Calculated properties

crystal & space group & method & result \\
\hline
ZnPbNaCl5 & C2/c, monoclinic & r²SCAN+rVV10 & volume per atom 25.6 Å³ per atom \\
Sr2Au3As & Fmmm & r2SCAN meta-GGA & Re ε_r at 633 nm wavelength -0.23; imaginary dielectric function ε_2(633 nm) 15 \\
InZnMgCa & F-43m, cubic & r2SCAN meta-GGA & ΔE_f -0.29 eV per atom \\
PtPd2Ba8 & C2/m, monoclinic & r2SCAN meta-GGA & ΔE_f -0.42 eV per atom \\
Au2Rb6CsO & P1, triclinic & r2SCAN meta-GGA & mean atoms-in-molecules (AIM) basin volume for Cs 93.6 Å3; mean atoms-in-molecules (AIM) basin volume for Rb 41.3 Å3; mean atoms-in-molecules (AIM) basin volume for Au 62.8 Å3; mean atoms-in-molecules (AIM) basin volume for O 21.6 Å3 \\
GaCdBrCl4 & C2/m, monoclinic & r²SCAN+rVV10 shifted to the HSE06 gap & RI at 589 nm (along b) 1.66; n(589 nm) at 24° from c 1.69; refractive index at 589 nm for light polarized at 29° to a 1.72 \\
Sc8As4PS3 & R-3m, rhombohedral & r2SCAN meta-GGA & P 3p orbital occupancy per atom 4.1; normalized first moment of the occupied P 3p projected density of states about E_F -3.48 eV; S 3p orbital occupancy per atom 4.8; normalized first moment of the occupied S 3p projected density of states about E_F -5.27 eV \\
C4H16Cl2N2O10 & P21/c, monoclinic & HSE06 hybrid DFT & computed smallest direct gap 7.86 eV; computed band gap including spin-orbit coupling 7.86 eV \\
MgLaNaH6 & P3, trigonal & HSE06 hybrid DFT & computed bandgap 4.12 eV \\
GaLa3Si & P21/m, monoclinic & r2SCAN meta-GGA & density of states at the Fermi level 0.54 per eV per atom \\
Ba2CN2F2 & P-3m1, trigonal & r²SCAN+SOC & spin-orbit-induced spin splitting in the valence band 0.00 meV; valence-band spin-splitting coefficient α 0.00 eV Å; spin-splitting energy ΔE (CB) 0.00 meV; conduction band spin splitting parameter α_c 0.00 eV Å \\
PdCe2BaS5 & I4/mcm, tetragonal & r2SCAN meta-GGA & ΔE_f -1.92 eV per atom \\
AgGa2Se4 & P-42m & r²SCAN+rVV10 & first-neighbor distance r(Ga–Se) 2.41 Å; first-neighbor distance r(Ag–Se) 2.59 Å \\
CuSbS & Pnma, orthorhombic & r2SCAN meta-GGA & density of states at the Fermi level 0.015 per eV per atom \\
CsRhSe2O8 & P-3, trigonal & r²SCAN shifted to the HSE06 gap & energy at which direct absorption first reaches 1 per micrometre 4.01 eV; computed absorption onset relative to the band gap 0.17 eV; energy at which direct absorption first reaches 10 per micrometre 4.23 eV; α at 589 nm (direct transitions only) 0.00 per μm; ideal solar cell efficiency η (thickness L = 0.5 μm, direct absorption) 0.1 % \\
Ti5Y & P-62m, hexagonal & r2SCAN meta-GGA & interband ε_2 at 0.5 eV 64; interband ε_2 at 0.75 eV 55; interband ε_2 at 1 eV 43; interband ε_2 at 1.25 eV 32; interband ε_2 at 1.5 eV 27; interband ε_2 at 2 eV 28 \\